AuRbS₂(101) surface (P4/mbm), d_slab = 14.5 Å by r2SCAN => electron affinity 3.3 eV
MgBe2Se3 (Cc), (010) surface, 5.8 Å film by PBEsol => electron affinity 3.4 eV
CoMoO₆Te, neutral V_Co defect in a sheet, 36-atom supercell by HSE06 (remark: not the ground state; doubtful) => electron affinity 6.9 eV
scheelite-type O₄RbRe(001) surface, d_slab = 9.7 Å by BEEF-vdW => electron affinity 3.4 eV
LiO₆Si₂Ti clinopyroxene(001) surface (C2/c), d_slab = 7.4 Å by HSE12 => electron affinity 3.8 eV
Pt₃Se₄Te₂, 2D sheet by r2SCAN (remark: doubtful) => electron affinity 4.0 eV
Li₂O(001) surface (P4₂/mnm), d_slab = 9.2 Å by LDA => electron affinity 2.1 eV
Mg2Zn3Se2Te3 (R3m), (11-20) surface, 6.4 Å film by HISS+SOC => electron affinity 3.2 eV
Se₂Te (C2/m), 2D sheet, 2-layer stack by HSE06+D3 => electron affinity 3.8 eV
CF₂Sc₂ (P3̄m1), 2D sheet, 2-layer stack by vdW-DF3-opt1 => electron affinity 4.2 eV
S₂Sb₄SeTe₃ (Cm), 2D sheet, 1-layer by HSE06+D3(BJ) (remark: doubtful) => electron affinity 4.9 eV
CaO₅Sr₄(110) surface (I4/m), d_slab = 5.6 Å by HSE06 => electron affinity 1.0 eV
O₄Sn₃ (P2₁/c), 2D sheet, 2-layer stack by r²SCAN+D3(BJ) => electron affinity 3.0 eV
As₅Ga₆P(100) surface (C2), d_slab = 17.9 Å by MS0 => electron affinity 4.0 eV
Ca2ZnNAs (P21/m), (010) surface, 7.6 Å film by WC => electron affinity 2.2 eV
SSe₂Te₂Zn₅(010) surface (Cm), d_slab = 6.1 Å by r2SCAN => electron affinity 3.5 eV
Br₂In(001) surface (Pnna), d_slab = 5.2 Å by PBEsol => electron affinity 3.7 eV
AuOP₂Y₂(110) surface (C2/m), d_slab = 11.5 Å by PBEsol => electron affinity 3.1 eV
Ag₂S₄SnTi(010) surface (Pmn2₁), d_slab = 13.1 Å by r²SCAN+D3(BJ) => electron affinity 4.4 eV
As₂BGa₂Sb(100) surface (Imm2), d_slab = 5.8 Å by r2SCAN => electron affinity 4.9 eV
Ag₂HgSe₄Si(100) surface (I4̄2m), d_slab = 11.7 Å by PBEsol => electron affinity 4.9 eV
Ga₂STe, 2D sheet by r²SCAN+D3(BJ)-ATM => electron affinity 4.0 eV
Cd₃S₂Te(100) surface (Imm2), d_slab = 6.4 Å by HSE06 => electron affinity 3.7 eV
F₆K₂U(101̄0) surface (P6̄2m), d_slab = 22.7 Å by HSE06 => electron affinity 1.6 eV
F₂OPb₂(100) surface (P4₂/nmc), d_slab = 12.3 Å by PBEsol => electron affinity 3.2 eV
ClCsF₆(112̄0) surface (R3̄), d_slab = 11.8 Å by HSEsol => electron affinity 4.3 eV
AuBa₂P(112̄0) surface (R3̄m), d_slab = 13.9 Å by r2SCAN => electron affinity 2.6 eV
Cd3Hg2S2Te3 (R3m), (11-20) surface, 6.6 Å film by r2SCAN => electron affinity 4.1 eV
CaHfO₃(112̄0) surface (R3̄), d_slab = 11.0 Å by AM05 => electron affinity 1.7 eV
ZrS2I2, sheet by r²SCAN+rVV10 => electron affinity 4.6 eV
Al₄AsPSb₂(112̄0) surface (P3m1), d_slab = 4.1 Å by PBEsol => electron affinity 3.8 eV
In2HfO5 (Cmcm), (001) surface, 16.1 Å film by vdW-DF-cx => electron affinity 4.0 eV